First-principles data

Q: What does PBEsol give for GeSiO4 (C2, No. 5) (-0.75% (001) biaxial strain) (remark: doubtful)?
A: The hole effective mass (harmonic mean over directions) is 5.693 mₑ.

Task: estimate the PET-MAD-S 1.6 (machine-learned potential) result for RuPdZnPb (P4mm) (-0.8% biaxial strain in the (001) plane).
Answer: lowest optical-branch frequency at the BZ center (negative for an imaginary mode) 81.56 cm⁻¹

Task: estimate the RPBE result for RuCu2Al (F-43m, No. 216).
Answer: theoretical band-gap energy 0.00 eV

Task: estimate the PBE result for Ba2TiSnO6 (Pmm2, No. 25) (P = 12 GPa) (remark: doubtful).
Answer: hole effective mass (harmonic mean over directions) 1.051 mₑ